compound; space group; system; method; remark; result
InSb; F4̄3m, cubic; ISF lying in the (111) plane, biaxially stretched by 2% in the plane, recurring with a period of 52 Å; r2SCAN meta-GGA; not checked against measurements; "calculated band gap narrowing 0.162 eV; valence band edge relative to the perfect crystal's 0.151 eV; conduction band edge relative to the perfect crystal's -0.011 eV"
CSi; P6₃mc, hexagonal; prismatic SF lying in the (112̄0) plane, R = 1/2[11̄01], 31 Å between successive fault planes; TASK on r2SCAN geometries; not checked against measurements; "calculated band gap narrowing 0.092 eV; valence band edge relative to the perfect crystal's 0.088 eV; conduction band edge relative to the perfect crystal's -0.004 eV"
GaN; F-43m; inclusion of four hexagonally stacked layers on (111), both faces together, repeated every 49 Å; r2SCAN meta-GGA; "not checked against measurements; a shift away from the gap comes only from the repetition"; "calculated band gap narrowing 0.062 eV; valence band edge relative to the perfect crystal's 0.073 eV; conduction band edge relative to the perfect crystal's 0.011 eV"
BN; P6₃mc, hexagonal; deformation-type intrinsic stacking fault (I2) on (0001), periodic images 50 Å apart; HSE06 on r2SCAN geometries; a shift away from the gap comes only from the repetition; "calculated band gap narrowing -0.047 eV; valence band edge relative to the perfect crystal's -0.001 eV; conduction band edge relative to the perfect crystal's 0.046 eV"
InP; P6₃mc, hexagonal; (101̄0) Holt-type IDB, rigidly shifted along the boundary plane from the ideal structure, periodicity 29 Å; HSE06 on r2SCAN geometries; not checked against measurements; "calculated band gap narrowing 0.345 eV; valence band edge relative to the perfect crystal's 0.287 eV; conduction band edge relative to the perfect crystal's -0.058 eV; calculated band gap without the fault 1.414 eV"